Simulation summary

When H₆HfRu₂Zr (#225) is calculated with DFT-r2SCAN, the formation energy per atom is -0.19 eV/atom. When BiPo₃Tm (#160) is calculated with r2SCAN+rVV10, the formation energy per atom is -0.71 eV/atom. When Ge₂MnNaO₆ (#15) is calculated with r2SCAN+U, the formation energy per atom is -1.99 eV/atom. We ran DFT-r2SCAN on AlCdInO₄ (#63) and found that its formation energy per atom is -2.15 eV/atom. When CGa₂₄O₄₈Si₅ (#10) is calculated with r2SCANh, the formation energy per atom is -2.15 eV/atom. We ran DFT-r2SCAN on Sc2VRe3 (R-3m) and found that its formation energy per atom is -0.35 eV/atom. We ran PBE0 on F₄₈Hf₈MnZn₇ (#148) and found that its formation energy per atom is -3.46 eV/atom. When CoSb₂Sc₃ (#62) is calculated with DFT-r2SCAN, the formation energy per atom is -0.81 eV/atom. We ran DFT-r2SCAN on LaCCl (C2/m) and found that its formation energy per atom is -1.51 eV/atom. We ran r2SCAN+rVV10 on Co₃Fe₃Si₂ (#160) and found that its formation energy per atom is -0.40 eV/atom. We ran DFT-r2SCAN on Sr2NiTaO6 (I4/m) and found that its formation energy per atom is -2.75 eV/atom. We ran r2SCAN+U on MnO₅Sr₂Ti (#46) and found that its formation energy per atom is -3.02 eV/atom. We ran DFT-r2SCAN on Nb₂O₈ZnZr (#3) and found that its formation energy per atom is -2.89 eV/atom. When TaW₂ (#69) is calculated with DFT-r2SCAN, the formation energy per atom is -0.07 eV/atom. We ran DFT-HSE06 on O₇Sc₂Ti₂ (#227) and found that its formation energy per atom is -3.36 eV/atom. When Ac2InTe (P4/mmm) (no spin) is calculated with DFT-r2SCAN, the formation energy per atom is -1.13 eV/atom. When Sb3AsTe3 (R-3m) is calculated with DFT-r2SCAN, the formation energy per atom is -0.07 eV/atom. When BPd₃₂ (#221) (spin-unpolarized) is calculated with r2SCAN+rVV10, the formation energy per atom is -0.03 eV/atom. We ran DFT-r2SCAN on BeN₄Si₂Zn (#82) and found that its formation energy per atom is -1.13 eV/atom. We ran DFT-r2SCAN on Al₃₁O₄₈Rh (#146) and found that its formation energy per atom is -3.23 eV/atom. We ran DFT-r2SCAN on CuEr₃Ge₃ (#12) and found that its formation energy per atom is -0.85 eV/atom. When Ge3VS8F48 (P-1) is calculated with r2SCAN+rVV10, the formation energy per atom is -2.13 eV/atom. When AcMg₃Zn₂ (#191) is calculated with DFT-r2SCAN, the formation energy per atom is -0.20 eV/atom. We ran DFT-r2SCAN on ZrWMo (Imma) and found that its formation energy per atom is -0.13 eV/atom. We ran DFT-r2SCAN on Zr6ZnN (P-1) and found that its formation energy per atom is -0.52 eV/atom. When beta-CrO₄P is calculated with r2SCAN+U, the formation energy per atom is -2.47 eV/atom. We ran r2SCAN+rVV10 on O₆TiZr₂ (#60) and found that its formation energy per atom is -3.65 eV/atom. We ran DFT-r2SCAN on MgO₄Zn₃ (#215) and found that its formation energy per atom is -1.94 eV/atom. We ran r2SCAN+rVV10 on CuInTi₂ (#123) and found that its formation energy per atom is -0.18 eV/atom. We ran r2SCAN+rVV10 on AgIrMg₂ (#123) and found that its formation energy per atom is -0.28 eV/atom. When Cl₉CsHf₂ (#13) is calculated with r2SCAN+rVV10, the formation energy per atom is -2.26 eV/atom. When Ni₄PtY (#65) is calculated with DFT-r2SCAN, the formation energy per atom is -0.47 eV/atom.